Within r2SCAN+rVV10, the band of the O-H stretch of hydrogen-bonded OH2 bonded to Ga (the highest in wavenumber of 5 such; one mode per cell) on GaN(0001), with OH on three in four of the top Ga atoms and H2O on the rest (1.0 nm² cell) (remark: the slab has an unscreened polarization field) is found to have a mean bond length ⟨r⟩ of the stretching bonds of 0.992 angstrom, a Cartesian IFC between the bonded atoms in the bond direction of 37.4 eV/Å² and a H···O hydrogen-bond length of 1.86 angstrom.

Within DFT-PBEsol, the band of the O-H stretch of hydrogen-bonded OH bonded to two Sn (6 modes per cell) on hydroxylated rutile SnO2(110), with 4.7 terminal OH and 4.7 bridging OH per nm² (1.3 nm² surface cell) is found to have a mean bond length ⟨r⟩ of the stretching bonds of 1.045 angstrom.

The band of the Si-O stretch of OH bonded to Si (mixed with the bend of OH bonded to Si; the higher in wavenumber of 2 such; one mode per cell) at the reacting site before the step O-SiHCl2* + H2O → O-SiHCl(OH)* + HCl (earlier: SiHCl3 binds at O-H and loses Cl as HCl) on amorphous SiO2 with 4.1 OH per nm² (1.5 nm² cell) was studied in r2SCAN+rVV10 (remark: one small patch, and a learned potential made the glass), where its mean bond length ⟨r⟩ of the stretching bonds equals 1.592 angstrom, its Cartesian IFC between the bonded atoms in the bond direction equals 32.7 eV/Å² and its fraction of the band's vibrational character from the assigned motion equals 46 %.

The band of the antisymmetric C-H stretch of CH2 bonded to C and S (mixed with the antisymmetric C-H stretch of CH3 bonded to C; one mode per cell) at the reacting site after the step EtSH → SEt* + H* (EtSH dissociates at a bond to H) on pristine Co(0001) slab (0.8 nm² surface cell) was studied in rev-vdW-DF2 (remark: the product may have lower forms), where its mean bond length ⟨r⟩ of the stretching bonds equals 1.101 angstrom.

Within DFT-PBEsol, the band of the symmetric N-H stretch of NH2 bonded to Mo (one mode per cell) at the reacting site after the step N-MoF5* + NH3 → N-MoF4(NH2)* + HF (earlier: MoF6 binds at N-H and loses F as HF; one surface proton had also moved) on β-Si3N4(0001) surface terminated with 6.0 NH2 and 6.0 NH per nm² (1.5 nm² surface cell) (remark: the product may have lower forms) is found to have a mean bond length ⟨r⟩ of the stretching bonds of 1.022 angstrom.

Within r2SCAN+rVV10, the band of the S-C stretch of CH2 bonded to C and S (mixed with the skeletal bend at Ru bonded to 9 Ru and S; one mode per cell) at the reacting site after the step EtSH → SEt* + H* (EtSH dissociates at a bond to H) on bare Ru(0001) (1.0 nm² cell) (remark: the product may have lower forms) is found to have a mean bond length ⟨r⟩ of the stretching bonds of 1.835 angstrom, a Cartesian IFC between the bonded atoms in the bond direction of 8.2 eV/Å² and a fraction of the band's vibrational character from the assigned motion of 50 %.

The band of the Si-H stretch of SiH bonded to three Si (2 modes per cell) at the reacting site after the step Cl* + H* → HCl(g) (at two bonded surface atoms (Si-Cl and Si-H)) on otherwise H-covered Si(110) (1.3 nm² cell) was studied in rev-vdW-DF2 (remark: the product may have lower forms), where its mean bond length ⟨r⟩ of the stretching bonds equals 1.509 angstrom.

The band of the Ge-H stretch of GeH bonded to three Ge (3 modes per cell) at the reacting site before the step Ge-H* + MoO2Cl2 → Ge-MoO2Cl* + HCl on Ge(100)-(2×1), with one H on each dimer atom (1.3 nm² cell) was studied in DFT-PBEsol, where its mean bond length ⟨r⟩ of the stretching bonds equals 1.549 angstrom.

Within r2SCAN+rVV10, the band of the Zn-O stretch of OH2 bonded to Zn (mixed with the skeletal bend at Zn bonded to four O; 4 modes per cell) on OH-covered wurtzite ZnO(10-10) with 3.0 terminal OH nm⁻², 3.0 bridging OH nm⁻² and 3.0 H2O nm⁻² (1.3 nm² surface cell) is found to have a mean bond length ⟨r⟩ of the stretching bonds of 2.022 angstrom, a Cartesian IFC between the bonded atoms in the bond direction of 4.5 eV/Å² and a fraction of the band's vibrational character from the assigned motion of 53 %.

Within r2SCAN+rVV10, the band of the symmetric C-H stretch of CH2 bonded to C and S (one mode per cell) at the reacting site after the step EtSH → SEt* + H* (EtSH dissociates at a bond to H) on pristine Cu(111) slab (0.9 nm² surface cell) (remark: the product may have lower forms) is found to have a mean bond length ⟨r⟩ of the stretching bonds of 1.096 angstrom and a Cartesian IFC between the bonded atoms in the bond direction of 28.9 eV/Å².

Within rev-vdW-DF2, the band of the antisymmetric Mo-O stretch of O bonded to Mo (one mode per cell) at the reacting site after the step Si-H* + MoO2Cl2 → Si-MoO2Cl* + HCl on (0001) face of 4H-SiC with each surface silicon capped by a single hydrogen atom (1.0 nm² surface cell) (remark: the product may have lower forms) is found to have a mean bond length ⟨r⟩ of the stretching bonds of 1.692 angstrom.

Within r2SCAN+rVV10, the band of the O-H stretch of hydrogen-bonded OH bonded to two Hf (the higher in wavenumber of 2 such; one mode per cell) on OH-terminated amorphous HfO2 (6.7 OH nm⁻²) (1.2 nm² surface cell) (remark: one small patch, and a learned potential made the glass) is found to have a mean bond length ⟨r⟩ of the stretching bonds of 0.978 angstrom, a Cartesian IFC between the bonded atoms in the bond direction of 43.0 eV/Å² and a H···O hydrogen-bond length of 2.17 angstrom.

Within r2SCAN+rVV10, the band of the Al-O stretch of OH2 bonded to Al (mixed with the motion of the slab's own bonds; 2 modes per cell) on AlN(0001) with Al on-top site coverages θ(OH) = 0.75 and θ(H2O) = 0.25 (1.0 nm² surface cell) (remark: the slab has an unscreened polarization field) is found to have a mean bond length ⟨r⟩ of the stretching bonds of 1.845 angstrom.

The band of the O-H stretch of hydrogen-bonded OH bonded to two Al and Hf (the lower in wavenumber of 2 such; one mode per cell) at the reacting site after the step O-HfCl3* + H2O → O-HfCl2(OH)* + HCl (earlier: HfCl4 binds at O-H and loses Cl as HCl) on α-Al2O3(0001) (hydroxylated, bridging OH: 15.3 nm⁻²) (1.4 nm² surface cell) was studied in rev-vdW-DF2 (remark: the product may have lower forms), where its mean bond length ⟨r⟩ of the stretching bonds equals 1.000 angstrom.

Within DFT-PBEsol, the band of the Ge-H stretch of GeH bonded to two Ge and Si (one mode per cell) at the reacting site before the step Si-H* + Hf(NMe2)4 → Si-Hf(NMe2)3* + HNMe2 on Si0.5Ge0.5(100)-(2×1), with one H on each dimer atom (1.2 nm² cell) (remark: one random arrangement of the alloy) is found to have a mean bond length ⟨r⟩ of the stretching bonds of 1.548 angstrom.